First-principles data

crystal  symmetry  case  functional  result
ZrFe2Co6Al3  Immm  -  r2SCAN  mass density 7.26 g/cc; decomposition energy ΔE_d (compound minus competing phases) 51 meV per atom; atomization energy per atom 4.88 eV/atom; DOS at the Fermi level 0.17 per eV per atom
barium aluminum vanadium oxide BaAl8V4O17  P63/mmc, no. 194  -  r2SCAN+U  net magnetic moment μ 0.0 μB/atom
CaTiO  P-3m1  -  r2SCAN  net magnetic moment μ 0.0 μB/atom
CrCoIrPdPtZn3  P4/nmm, no. 129  -  r2SCAN  ΔE_f -0.3 eV/atom
Ba2Sb2Te5  P21/c, no. 14  spin-restricted  HSEsol  calculated minimum direct band gap 1.32 eV; mass density 6.03 g/cc
Fe-Co-Cu-Be compound FeCoCu2Be3  Cmcm, no. 63  -  r2SCAN  mean atomic volume 9 Å3/atom
SiCO4  I-4, no. 82  -  PBE0  ΔE_f -1.9 eV/atom
Si3BN5  R-3  -  r2SCAN  ΔE_f -1.2 eV/atom